{"compound": "amorphous indium zinc oxide with an atomic In:Zn ratio of 1:5", "system": "Zn atom (bonded to 4 O; 3.49 Å from the defect) at an O vacancy holding one H (charge -1; as H on metal; the missing O was bonded to 1 In and 3 Zn; nearest metals Zn at 1.8 Å, Zn at 2.2 Å, In at 2.3 Å, Zn at 2.5 Å and Zn at 3.1 Å)", "method": "HSE06 on r2SCAN geometries", "remark": "such values missed their lab check; a learned potential made the glass; it may ionize in a larger cell; metals trap two of the electrons, and in HSE06 such forms are almost never as stable as charge +1", "⁶⁷Zn quadrupole coupling C_Q (eQV_zz/h) [MHz]": -20.7}
{"compound": "the second transition state in the aqueous cleavage of the Al-O bond of Al(OH)2(H2O)-OAl(OH)2(H2O) (a cluster model of Al2O3) by H3PO4", "system": "3 further explicit waters, etchant at 1 mol/L, a path on which the metal first binds the new group; at this point: Al-O breaks", "method": "ωB97M-V/SMD//B3LYP-D4", "Wiberg bond index of the Al–O bond to the leaving group": 0.07, "IAO partial charge of the central Al [e]": 1.56, "intrinsic atomic orbital (IAO) charge of the departing oxygen [e]": -0.97}
{"compound": "the gas-phase reaction SiH3(NSi2H6) + NH3 → SiH2(NH2)(NSi2H6) + H2", "system": "NSi2H6: disilylamido", "method": "ωB97M-V//PBE0-D3(BJ)", "remark": "not checked against measurements; the barrier from the reactants' complex may be much higher", "ΔH‡ (298 K), one step, relative to separated reactants [kJ mol⁻¹]": 140.3, "one-step Gibbs free energy barrier at 298 K and 1 bar relative to the separated reactants [kJ mol⁻¹]": 187, "one-step Gibbs free energy barrier at 500 K and 1 bar relative to the separated reactants [kJ mol⁻¹]": 218, "one-step Gibbs free energy barrier at 700 K and 1 bar relative to the separated reactants [kJ mol⁻¹]": 249}
{"compound": "pristine (0001) facet of α-phase Al2O3", "system": "F atom (in C5HF6O2; bonded to C; one of 6 alike) of reacted hexafluoroacetylacetone (enol) (split into C5HF6O2 (on Al) and H (on O)), θ = 0.73 nm⁻²", "method": "r2SCAN+rVV10", "remark": "other products may be lower", "internuclear distance of the fluorine-carbon bond [angstrom]": 1.33, "height above the topmost non-hydrogen atom of the adsorbate-free surface [angstrom]": 2.8}
{"compound": "unmodified copper (111)", "system": "ordered monolayer of the thiol C11H22S (R-SH → RS* + ½ H2, R = undec-10-enyl), packing density 3.64 molecules/nm², 1 per supercell", "method": "optB88-vdW on rev-vdW-DF2 geometries", "remark": "not checked against measurements; without the metal adatoms that real thiolates bind", "grafting energy per molecule from the vapour onto the ungrafted surface (favourable when negative) [eV]": -2.27}
{"compound": "c-silicon", "system": "Te–F defect pair (Te_Si–F_i), charge +1, C3v symmetry, local vibrational mode: the only one, mainly a stretch of Si-F", "method": "HSE06 at r2SCAN's lattice", "ω_harm (64-site cell, 1 k-point) [cm⁻¹]": 611}
{"compound": "isolated neutral H–Ga diatomic system", "system": "lowest-lying state found, unrestricted orbitals", "method": "scalar-relativistic r2SCAN", "⟨S²⟩ value at R = 1.2 Å": 0.00, "⟨S²⟩ value at R = 1.3 Å": 0.00}
{"compound": "SiHBr2 adsorbed on the Mo(111) surface", "method": "rev-vdW-DF2", "remark": "some starts fell apart, so it may be short-lived", "adsorbate net charge from Bader charge analysis [e]": -0.62, "Δφ on adsorption at 1.2 nm² per adsorbate [eV]": 0.06, "highest harmonic wavenumber of the adsorbate [cm⁻¹]": 1567}
{"compound": "Cu in place of one Si atom 2.5 Å below the Ni/Si-terminated NiSi(111) surface", "system": "axes b < a < c", "method": "rev-vdW-DF2", "remark": "this method missed its lab check on pure metals; run without spin, though it may be magnetic", "formation energy of substitutional Cu on the Si site (referenced to the elemental solids) [eV]": 1.36, "segregation energy relative to the equivalent site 4.9 Å below the surface (negative if this site is favored) [eV]": 0.13}
{"compound": "iridium", "space_group": "Fm-3m", "system": "Cl interstitial defect (Cl_i), preferred site, Cl with 4 Ir nearest neighbors, HCl as Cl source and H2 as by-product", "method": "DFT-r2SCAN", "remark": "not checked against measurements; the small cell strains the interstitial, raising its energy", "dissolution energy neglecting zero-point vibrations [eV]": 9.24, "dissolution energy including zero-point vibrational energy [eV]": 9.28}
{"compound": "amorphous InGaZnO4 of low density (5.53 g/cm³)", "system": "O atom (bonded to 2 In and 1 Ga at 1.86 to 2.10 Å), defect-free, quenched sample 6", "method": "r2SCAN with semicore states", "remark": "such values missed their lab check; a learned potential made the glass", "¹⁷O quadrupole coupling constant (C_Q) [MHz]": 4.91}
{"compound": "silanol-terminated (101) alpha-cristobalite SiO2 with 4.9 Q³ Si-OH sites per nm²", "system": "ordered monolayer of the silanetriol C8H20O3Si (O-H* + R-Si(OH)3 → O-Si(OH)2R* + H2O, R = octyl), packing density 4.9 molecules/nm², 2 per supercell", "method": "rev-vdW-DF2", "remark": "this kind of calculation missed its lab check; such changes were mostly too negative; the silanes aren't cross-linked", "change in work function after coating, taken as the vacuum-level step with band bending neglected [eV]": -0.20}